Calculated properties

PBEsol gives a substitutional palladium impurity at the calcium site in CaO₃Sn (R3̄) (on 1 of 6 sublattice sites) a substitution energy of 7.08 eV.

r2SCAN+SOC gives Ga substituting for Al (next to 6 Al and 8 Ru) in Ru3AuAl4 (Pmmm) (1 in 16) (remark: doubtful: it includes the strain energy of another functional's geometry) a substitution energy of 0.86 eV.

PBEsol predicts that a substitutional platinum impurity at the iridium site in FeGaIrTi (F4̄3m) (on 1 of 8 sublattice sites) has a substitution energy of 0.35 eV.

r2SCAN gives a substitutional indium impurity at the tantalum site in O₆Sr₂TaZr (P1̄) (on 1 of 4 sublattice sites) a substitution energy of 1.52 eV.

HSE06 gives a substitutional gold impurity at the lead site (next to 5 Se and 1 Te) in ordered PbSe₀.₄Te₀.₆ (Fmmm) (on 1 of 15 sublattice sites) (remark: doubtful: it includes the strain energy of another functional's geometry) a substitution energy of 1.96 eV.

LDA gives Si substituting for Ga (site 3 of 4) in InGa4N5 (Cm) (1 in 12) (remark: doubtful: it includes the strain energy of another functional's geometry) a substitution energy of -0.59 eV.

PBEsol gives a substitutional boron impurity at the carbon site (next to 6 Ti) in C₃Mo₂Ti₂ (R3̄m) (on 1 of 12 sublattice sites) a substitution energy of 1.21 eV.

AM05 gives a substitutional cadmium impurity at the zinc site in Ni₂VZn (P4/mmm) (on 1 of 8 sublattice sites) (remark: doubtful: it includes the strain energy of another functional's geometry) a substitution energy of 1.08 eV.

PET-OMAD-S (machine-learned potential) predicts that a substitutional arsenic impurity at the titanium site in SnTi₃ (Pm3̄m) (on 1 of 24 sublattice sites) has a substitution energy of -0.97 eV.

r2SCAN gives a substitutional silicon impurity at the gallium site in GaMg₅Sn (P4/mmm) (on 1 of 8 sublattice sites) a substitution energy of 0.33 eV.

r2SCAN gives a substitutional silicon impurity at the copper site in chalcopyrite CuInTe₂ (on 1 of 8 sublattice sites) a substitution energy of 2.98 eV.

LDA predicts that a substitutional lithium impurity at the magnesium site in Cu₃GeMg₂ (P6₃/mmc) (on 1 of 12 sublattice sites) (remark: doubtful: it includes the strain energy of another functional's geometry) has a substitution energy of 0.05 eV.

TM predicts that a substitutional aluminum impurity at the cadmium site in CdSe₃Zn₂ (I4̄m2) (on 1 of 5 sublattice sites) (remark: doubtful: it includes the strain energy of another functional's geometry) has a substitution energy of 0.70 eV.

OFR2 predicts that a substitutional tungsten impurity at the molybdenum site (site 1 of 3) in Al₁₂Mo₃Ti (Cm) (on 1 of 6 sublattice sites) (remark: doubtful: it includes the strain energy of another functional's geometry) has a substitution energy of 0.56 eV.

HSE06 gives a substitutional tellurium impurity at the chlorine site in Cl₂CuO₂Sr₂ (I4/mmm) (on 1 of 10 sublattice sites) a substitution energy of 3.82 eV.

r2SCAN+SOC predicts that Cl substituting for Te in La6IrTe2 (P31m) (1 in 6) (remark: doubtful: it includes the strain energy of another functional's geometry) has a substitution energy of 0.52 eV.

HSE06 predicts that a substitutional tin impurity at the antimony site (site 4 of 5) in Al₃Ga₃PSb₅ (Pmm2) (on 1 of 10 sublattice sites) (remark: doubtful: it includes the strain energy of another functional's geometry) has a substitution energy of 1.24 eV.

optB88-vdW predicts that Si substituting for Sb (4-fold site) in Sr2Ag4BiSb3 (C222) (1 in 9) (remark: doubtful: it includes the strain energy of another functional's geometry) has a substitution energy of 0.73 eV.

HSE06 predicts that In substituting for Sn in Ni2AuSn (I4/mmm) (1 in 8) (remark: doubtful) has a substitution energy of -0.09 eV.

r2SCAN gives a substitutional sodium impurity at the silicon site in Hf₂Si (I4/mcm) (on 1 of 8 sublattice sites) a substitution energy of 5.52 eV.

HSE06 predicts that a substitutional scandium impurity at the indium site in CsCl-type InPd (on 1 of 16 sublattice sites) has a substitution energy of -1.17 eV.

PET-MAD-S 1.6 (machine-learned potential) predicts that a substitutional iodine impurity at the selenium site (site 3 of 4) in Mo₃ReS₄Se₄ (P3m1) (on 1 of 12 sublattice sites) (remark: doubtful: it includes the strain energy of another functional's geometry) has a substitution energy of 1.54 eV.

r2SCAN predicts that Ge substituting for B (next to 3 P and 1 Sb) in B3P2Sb (Imm2) (1 in 27) has a substitution energy of 2.33 eV.

HSE06 gives a substitutional zinc impurity at the copper site in Cu₂O₄ScY (P3̄m1) (on 1 of 8 sublattice sites) (remark: doubtful: it includes the strain energy of another functional's geometry) a substitution energy of 1.27 eV.